DFT results

PBE run on Sc2InAlO6 [R3], R3 order with 54% unlike pairs finished: a = 5.268 Å, lattice constant c = 14.17 Å, ρ = 4.794 g/cm³, avg. NN distance rNN = 1.996 Å
rev-vdW-DF2 run on Ge₂As₂Te₅ [P3̄m1], -1% biaxial strain in the (0001) plane finished: strain energy = 1.562 meV per atom, mean biaxial stress (tension positive) = -0.897 GPa
PBE run on zinc blende GaSb, on the lattice of AlSb finished: avg. NN distance rNN = 2.693 Å, ⟨d⟩ from the Ga site to its 4 NNs = 2.693 Å
PBE run on Li₂TaNbO₆ [R3], +1.2% biaxial strain in the (0001) plane finished: calculated smallest direct gap = 3.519 eV
LDA run on CoPtNi [Imm2], +1.5% uniaxial strain along [100] finished: net magnetization = 0.90 μB per atom
PBEsol run on WTiO₄ [Cmmm], at 8 GPa finished: longest W–neighbour distance in the first coordination sphere = 2.001 Å, change in cell volume = -2.871 %
PET-OMat-S+D3(BJ) (machine-learned potential) run on MnS [Cmc2₁], +1.5% uniaxial strain along [100], other dimensions held (remark: doubtful) finished: strain energy = 1.064 meV per atom, axial stress under uniaxial loading (tensile positive) = 1.057 GPa
PBEsol run on LuInAl₂O₆ [Cm] finished: ρ = 6.093 g/cm³, avg. NN distance rNN = 1.845 Å, a = 12.86 Å, b-axis length = 3.200 Å, lattice constant c = 5.933 Å, interaxial angle β in the conventional cell = 100.9 degrees
PBE run on SnSi₃O₈ [C2/m] finished: electron band mass = 0.35 m0
r2SCAN run on CaNi₄S₈ [R3̄m] (remark: not the ground state) finished: net magnetization = 0.15 μB per atom
PBEsol run on PbHgSe₂, 2D form finished: calculated electronic band gap = 0.39 eV
PBE0 run on Mg₄SSeTe₂ [Amm2] finished: calculated smallest direct gap = 3.347 eV
PET-OMat-S (machine-learned potential) run on TaNbP₂ [Pmc2₁] finished: formation enthalpy = -0.22 eV atom⁻¹
AM05 run on SnGe [P63mc], at 4.5 GPa (remark: doubtful: it includes the strain energy of another functional's geometry) finished: relative enthalpy ΔH (vs. zincblende) = 15.88 meV per atom
PET-OMat-S (machine-learned potential) run on γ-ZrH [P4₂/mmc], at 12 GPa (remark: without LO-TO splitting) finished: highest optical phonon frequency at Γ = 1448 1/cm
SevenNet-0 (machine-learned potential) run on gamma-Nb₄N₃ finished: volume per atom = 12.2 Å^3/atom
PBE+D3(BJ) run on ZrSeTe [R3m] (remark: doubtful) finished: average DOS within approximately ±0.2 eV of the Fermi level = 0.301 states/eV per atom
r2SCAN run on Ta₂V₂TiC₅ [I4/mmm] finished: formation enthalpy = -0.70 eV atom⁻¹
PBE run on Li₄SnSiSb₄ [Amm2] finished: volume per atom = 24.6 Å^3/atom
SevenNet-l3i5 (machine-learned potential) run on Pd₂Ni₂GeSi₃ [Pm], +1% biaxial strain in the (001) plane, other dimensions held finished: strain energy = 2.773 meV per atom, mean biaxial stress (tension positive) = 3.110 GPa
PBE run on LaFe2CoSi2 [P6/mmm] finished: a = 9.227 Å, lattice constant c = 3.584 Å
PET-OMat-S (machine-learned potential) run on Ir2Ni2SiGe [P3m1] finished: formation enthalpy = -0.25 eV atom⁻¹
r2SCAN run on Li₂SrV₂O₇ [Cmcm] finished: largest local spin magnetic moment μ_spin = 0.000 Bohr magnetons
PBE+U run on CaTa₂O₆ [P4₂/mnm] finished: hole effective mass (harmonic mean over directions) = 2.511 m0
PBE0@PBE run on Rb₂PbGeO₄ [C2], on the lattice of Cs2PbGeO4 finished: calculated electronic band gap = 4.54 eV
PET-OMAD-S (machine-learned potential) run on TaNb₃As₂Sb₂ [Cm] finished: min. optical phonon freq. at Γ (imag. as negative) = 89.11 1/cm
SevenNet-l3i5+D3(BJ) (machine-learned potential) run on Ta₂O₅ [Pmmn] finished: formation enthalpy = -2.82 eV atom⁻¹; vs experimental value: Ta2O5 (phase not stated): formation enthalpy -486 kcal/mol (298 K)
r2SCAN run on RbWO3 [Pm-3m] (remark: doubtful) finished: average DOS within approximately ±0.2 eV of the Fermi level = 0.206 states/eV per atom
PBE run on Pt₂Pd₄Ge₂Si [Pm] finished: a = 6.597 Å, b-axis length = 3.597 Å, lattice constant c = 6.632 Å, ρ = 11.94 g/cm³, avg. NN distance rNN = 2.503 Å, interaxial angle β in the conventional cell = 119.1 degrees
PBEsol0 run on Al₂PSb [P3m1] finished: calculated electronic band gap = 1.32 eV
PBEsol run on Li₄Ti₂PbSiO₁₀ [P4̄m2] finished: hole effective mass (harmonic mean over directions) = 1.614 m0
optB88-vdW run on Zr₃Se₄Te₂ [P3m1] finished: formation enthalpy = -1.29 eV atom⁻¹